Simulation summary

| Crystal | Method | r(Nb···Cl) of the scissile bond in the transition structure [angstrom] | Magnitude of the imaginary vibrational wavenumber at the saddle point, slab kept rigid [cm^-1] | net atomic Bader charges summed over the adsorbate in the transition state [e] | ZPE difference between transition state and initial state [eV] |
|---|---|---|---|---|---|
| cleavage of chlorine from surface-bound Nb(CH3)2Cl, with Nb(CH3)2 and Cl both staying adsorbed, on NbSi2(10-12) terminated by silicon | rev-vdW-DF2 | 3.50 | 101 | -0.21 | -0.05 |